DFT results

Crystal; Space group; System; Theory; Result
tetragonal WSiO4; I41md; -; MACE-MPA-0 (machine-learned potential); lowest optical phonon at the zone centre (negative if imaginary) 82.31 cm⁻¹
Mg2PbZnTe4; R3m; on the lattice of Mg2HgZnTe4; PBE; "mean distance to the nearest neighbour 2.746 Å; mean distance from the Pb site to its 4 nearest neighbours 3.071 Å"